CCd₂Th₃ (041) surface in Cmmm, No. 65 | r²SCAN | surface energy 1.1 J/m²
B₃Pd₁₆ in C2/c, No. 15 | r²SCAN | width of the energy window where the principal components of Re ε differ in sign 0.00 eV | chroma in the L*a*b* color space 5 | lightness in CIE L*a*b* colour space 81 | red–green coordinate a* 0.00 | colour coordinate b* 5 | minimum principal-axis plasma energy ħω_p,min 4.54 eV
zinc-blende boron phosphide | HSE | magnetic moment per atom 0.0 Bohr magnetons per atom
orthorhombic Fe3B in Pnma | GGA-PBEsol | average phonon-limited current spin polarization 46 % | max. current spin polarization P_max over all directions (e–ph scattering only) 64 % | unsigned mean current spin polarisation with phonon scattering alone 46 % | phonon-limited resistivity along the most conductive direction at room temperature 88.46 μΩ cm
B₆CdO₁₈Sr₆Zr in R3̄, No. 148, temperature: 300, mass of: Cd, mass: 24.0 | Boltzmann equation in r2SCAN, with Cd's mass set to 24 | coherence fraction κC/(κP + κC) at room temperature from r2SCAN BTE calculations with one element's mass modified 33.66 % | four-phonon contribution to the total scattering rate of heat-carrying phonons at room temperature with one element's mass modified (BTE, r2SCAN) 11.1 % | mean free path Λ50 at which the normalized cumulative κ_lat reaches 0.5 (r²SCAN BTE, one element's mass modified, T = 300 K) 11.8 nm | lattice thermal conductivity along the a axis at room temperature from the Boltzmann transport equation in r2SCAN with the atomic mass of one element changed 1.30 W m-1 K-1 | r2SCAN lattice thermal conductivity κ_lat in the b direction at room temperature from the Boltzmann transport equation with one element's mass altered 1.30 W m-1 K-1 | κL along c at room temperature (r2SCAN BTE, mass of one atomic species changed) 1.69 W m-1 K-1
Ag₂In₂S₃Se in C2, No. 5 | r²SCAN | formation energy per atom -0.6 eV atom⁻¹
Pb(OH)Cl in C2/m | HSE | calculated E_gap 3.8 eV
HfLiMnSe₄ in Imma, No. 74, temperature: 300, mass of: Hf, mass: 54.9 | Boltzmann equation in r2SCAN, with Hf's mass set to 54.9 | mean fractional linewidth ⟨Γ/ω⟩ at room temperature from the phonon BTE (r2SCAN, one element assigned a different mass) 4.01 % | coherence fraction κC/(κP + κC) at room temperature from r2SCAN BTE calculations with one element's mass modified 9.16 % | four-phonon contribution to the total scattering rate of heat-carrying phonons at room temperature with one element's mass modified (BTE, r2SCAN) 17.7 % | mean free path Λ50 at which the normalized cumulative κ_lat reaches 0.5 (r²SCAN BTE, one element's mass modified, T = 300 K) 29.0 nm
ScMg3Rh4 in R-3m, (0001) surface | r²SCAN | surface energy 2.0 J/m²
AuLi₆ (221) surface in Cmcm, No. 63 | GGA-PBEsol | surface energy 0.6 J/m²
ScSbO3 in R3m | r²SCAN | electronic dielectric constant 4.36 | lowest optical phonon frequency ω_opt(Γ) 191 cm^-1 | highest Γ-point phonon frequency including LO–TO splitting 705 cm^-1 | average polar-mode frequency ⟨ω⟩ 328 cm^-1
N₃Sc₄Sn (101̄0) surface in P6₃/mmc, No. 194 | r²SCAN | surface energy 1.4 J/m²